First-principles data

TaBaO3 (space group Pm-3m, #221), -1.5% (111) biaxial strain by PBE (remark: without LO-TO splitting) => ω_max(Γ) 568 cm⁻¹
GaInSSe, 2D slab, in-plane εxx = εyy = -0.75% by PBE (remark: without LO-TO splitting) => ω_max(Γ) 309 cm⁻¹